{"compound": "SrMgCu2", "space_group": "P63/mmc", "system": "neutral C interstitial, 32-atom cell", "method": "HSEsol", "density of states within about 0.4 eV of the Fermi level [states/eV per atom]": 0.394}
{"compound": "AlNi4Ca2Si3", "space_group": "#115", "system": "neutral Si-on-Ni antisite defect (Si_Ni) (site 1 of 3), 30-atom host supercell", "method": "r²SCAN", "density of states within about 0.4 eV of the Fermi level [states/eV per atom]": 0.520}
{"compound": "Nb6IrAu", "space_group": "Pm-3", "method": "HSE06", "density of states within about 0.4 eV of the Fermi level [states/eV per atom]": 0.699, "shear modulus (Hill average) [GPa]": 99.25, "Young's modulus (Hill average) [GPa]": 259.1, "elastic constant C11 [GPa]": 428.5, "elastic constant C12 [GPa]": 118.5, "elastic constant C44 [GPa]": 73.05}
{"compound": "BiY2O2", "space_group": "#139", "method": "OFR2", "density of states within about 0.4 eV of the Fermi level [states/eV per atom]": 0.129}
{"compound": "Al3Zn3Ta2", "space_group": "#47", "system": "neutral Al-on-Ta antisite defect (Al_Ta), 32-atom host supercell", "method": "r²SCAN", "density of states within about 0.4 eV of the Fermi level [states/eV per atom]": 0.296}
{"compound": "In9LaCa2", "space_group": "#123", "system": "substitutional Mg on the Ca site (Mg_Ca), 1-in-4 replacement", "method": "WC", "density of states within about 0.4 eV of the Fermi level [states/eV per atom]": 0.494}
{"compound": "AgLaMgCa", "space_group": "#99", "system": "substitutional Cd on the Mg site (Cd_Mg), 1-in-8 replacement", "method": "PBEsol", "density of states within about 0.4 eV of the Fermi level [states/eV per atom]": 0.848}
{"compound": "bcc Fe", "space_group": "#229", "system": "substitutional Pd (Pd_Fe), 1-in-32 replacement", "method": "LDA", "density of states within about 0.4 eV of the Fermi level [states/eV per atom]": 1.078, "spin polarisation near the Fermi level [%]": 19.08, "net spin moment of the cell [μB]": 70.6, "largest spin moment on one atom [μB]": 2.332}
{"compound": "PtMo12Ge3", "space_group": "#47", "system": "substitutional Ga on the Ge site (Ga_Ge) (site 2 of 2), 1-in-6 replacement", "method": "HSE06", "density of states within about 0.4 eV of the Fermi level [states/eV per atom]": 0.404}
{"compound": "Pt4Ta", "space_group": "#12", "method": "BEEF-vdW", "density of states within about 0.4 eV of the Fermi level [states/eV per atom]": 0.968}
{"compound": "Pt4Si", "space_group": "P4/nmm", "method": "r2SCAN+rVV10", "density of states within about 0.4 eV of the Fermi level [states/eV per atom]": 0.560}
{"compound": "Zr5Pb3As", "space_group": "P63/mcm", "method": "PBEsol", "density of states within about 0.4 eV of the Fermi level [states/eV per atom]": 0.507}